Calculations on a C atom (bonded to 3 H and N; one of 6 alike) of intact adsorbed ZrCp(NMe2)3 on bare Si(100) in the p(2×2) buckled-dimer reconstruction (coverage 0.85 per nm²) with r2SCAN on r2SCAN+rVV10 geometries (remark: partly dissociated, with a bond stretched by over 18%) yield a C Bader charge (ground state) of 0.41 e, a Bader charge on C in the core-hole state, including the charge of the hole of -0.76 e, a number of electrons gained by the adsorbate on core-hole formation from Bader analysis, which overestimates the charge transfer of 0.28 and a CLS_max − CLS_min for C 1s over like atoms (initial state) of 0.53 eV.
With r2SCAN on r2SCAN+rVV10 geometries, we obtain for a C atom (bonded to H and 2 C, and to Ru of the surface; one of 2 alike) of intact adsorbed (benzene)(1,3-cyclohexadiene)ruthenium on bare RuAl(110) (coverage 1.00 per nm²) (remark: partly dissociated, with a bond stretched by over 18%; at best metastable, as a reacted form is lower) a C Bader charge (ground state) of -0.10 e, a Bader charge on C in the core-hole state, including the charge of the hole of -1.21 e, a number of electrons gained by the adsorbate on core-hole formation from Bader analysis, which overestimates the charge transfer of 0.88 and a CLS_max − CLS_min for C 1s over like atoms (initial state) of 0.08 eV.
With r2SCAN on r2SCAN+rVV10 geometries, we obtain for a C atom (in C12H33HfN4; bonded to 2 H, N and C; C-N 1.45 Å, C-C 1.53 Å; one of 3 alike) of reacted Hf(NEtMe)4 (turned into C12H33HfN4 (with H from the slab, on O)) on (0001)-oriented crystalline SiO2 (α-quartz) with 9.7 geminal surface hydroxyls per nm² (coverage 0.70 per nm²) (remark: other products may be lower) a C Bader charge (ground state) of 0.42 e, a Bader charge on C in the core-hole state, including the charge of the hole of -0.71 e, a number of electrons gained by the adsorbate on core-hole formation from Bader analysis, which overestimates the charge transfer of 0.07 and a CLS_max − CLS_min for C 1s over like atoms (initial state) of 0.10 eV.
With r2SCAN on r2SCAN+rVV10 geometries, we obtain for a C atom (bonded to 3 H and C) of intact adsorbed RuCpEt(CO)2 on Mo(110), with half a layer of O in threefold hollows (2×1) (coverage 0.89 per nm²) a C Bader charge (ground state) of -0.01 e, a Bader charge on C in the core-hole state, including the charge of the hole of -1.10 e and a number of electrons gained by the adsorbate on core-hole formation from Bader analysis, which overestimates the charge transfer of 0.60.
Calculations on a C atom (in C5O5W; bonded to O and W, and to 3 Rh of the surface) of the adsorbed product of the step W(CO)5* → W(CO)4* + CO* (earlier: W(CO)6 dissociates at its bond to CO) on bare Rh(111) (coverage 1.01 per nm²) with r2SCAN on r2SCAN+rVV10 geometries (remark: the product may have lower forms) yield a C Bader charge (ground state) of 0.62 e, a Bader charge on C in the core-hole state, including the charge of the hole of -0.11 e and a number of electrons gained by the adsorbate on core-hole formation from Bader analysis, which overestimates the charge transfer of 1.22.
Calculations on a C atom (bonded to O and 2 C, and to Ir of the surface; C-O 1.40 Å, C-C 1.49 to 1.51 Å, C-surface Ir 2.18 Å) of intact adsorbed acetylacetone (enol) on clean Ir(111) (coverage 0.98 per nm²) with r2SCAN on r2SCAN+rVV10 geometries yield a C Bader charge (ground state) of 0.50 e, a Bader charge on C in the core-hole state, including the charge of the hole of -0.51 e and a number of electrons gained by the adsorbate on core-hole formation from Bader analysis, which overestimates the charge transfer of 0.91.
With r2SCAN on r2SCAN+rVV10 geometries, we obtain for a C atom (in C9H9O3Ru; bonded to O and Ru) of the adsorbed product of the step Ru(dmbd)(CO)3 → C9H9O3Ru* + H* (Ru(dmbd)(CO)3 dissociates at a C-H bond of one of the diene's methyls; dmbd = 2,3-dimethylbutadiene) on clean Pt(111) (coverage 0.94 per nm²) (remark: the program warned about the relaxation's electronic state; the product may have lower forms) a C Bader charge (ground state) of 1.04 e, a Bader charge on C in the core-hole state, including the charge of the hole of 0.40 e and a number of electrons gained by the adsorbate on core-hole formation from Bader analysis, which overestimates the charge transfer of 0.90.
With r2SCAN on r2SCAN+rVV10 geometries, we obtain for a surface C atom (bonded to 4 Si; 2.3 Å below the surface's top heavy atom; one of 12 alike) of 4H-SiC(0001) with each outermost Si capped by one OH (remark: an idealized termination) a C Bader charge (ground state) of -2.76 e and a Bader charge on C in the core-hole state, including the charge of the hole of -2.37 e.